CuSI [C2/m] / r2SCAN+rVV10 / formation energy: -0.13 eV per atom
orthorhombic TiVO4 [C222_1] / r2SCAN+U / mean spins with what they induce (V): 1 μB
orthorhombic Y2MgCo2 [Immm] / DFT-r2SCAN / elastic constant (C11): 109 GPa / elastic constant (C12): 44.6 GPa / elastic constant (C13): 59.0 GPa / elastic constant (C22): 110 GPa / elastic constant (C23): 29.4 GPa / elastic constant (C33): 97.2 GPa
TlHgPS4 [P21/m] / r2SCAN+rVV10 / electron mass (along b): 0.42 m_e / electron mass (at 8° from [10−1]): 0.43 m_e / electron mass (at 21° from the normal to the bc plane): 2.0 m_e
monoclinic Mg2HgSe3 [Cc] / r2SCAN+rVV10 / elastic constant (C46): -6.8 GPa
InSn3 [I4/mmm] / DFT-r2SCAN / resistivity times mean free path along worst axis: 7.60 ×10⁻¹⁶ Ω m²
rhombohedral Y2Pd6B [R-3m] / DFT-r2SCAN / states at the Fermi level: 0.26 per eV per atom
monoclinic calcium tellurate (CaTeO4) [P2_1/c] / DFT-r2SCAN / theoretical least direct gap: 2.58 eV / theoretical band gap with spin-orbit coupling: 2.41 eV
triclinic AgPd(SO4)2 [P-1] / DFT-r2SCAN / mean spins with what they induce (Pd): 1 μB
tetragonal Sc8CuC4 [I4/m] / DFT-r2SCAN / elastic constant (C11): 120 GPa / elastic constant (C12): 70.9 GPa / elastic constant (C13): 61.2 GPa / elastic constant (C33): 201 GPa / elastic constant (C44): 42.8 GPa / elastic constant (C66): 65.4 GPa
C10H14CoN2O10P2 [P21/c] / r2SCAN+rVV10 / nearest neighbours (H–O): 0.98 Å / nearest neighbours (H–C): 1.08 Å / nearest neighbours (N–O): 1.32 Å / nearest neighbours (N–C): 1.35 Å / nearest neighbours (P–O): 1.49 Å / nearest neighbours (Co–O): 2.07 Å
hexagonal strontium cobaltate (SrCoO3) [P6_3/mmc] / r2SCAN+U / effective density of valence states at 300 K: 9.9e+19 per cm³ / distance to the next valence band of its spin: 0.26 eV / distance to the valence top of the other spin: 0.33 eV
triclinic C12H8O10P2W2 [P-1] / r2SCAN+rVV10 / mean electron effective mass: 3.40 electron masses
cubic Cs2NaRhI6 [Fm-3m] / r2SCAN+rVV10 / electron density of states mass: 0.89 m_e / effective density of conduction states at 300 K: 2.1e+19 per cm³ / distance to the next conduction band: 0.97 eV / hole mass: 1.2 m_e / hole density of states mass: 4.5 m_e / effective density of valence states at 300 K: 2.4e+20 per cm³
K2BiNpS4 [P2/m] / r2SCAN+rVV10 / mean Bader charge (K): 0.80 e / mean Bader charge (Bi): 1.37 e / mean Bader charge (Np): 1.88 e / mean Bader charge (S): -1.21 e
NaLu(CO3)2 [C2/c] / DFT-r2SCAN / theoretical band gap: 5.33 eV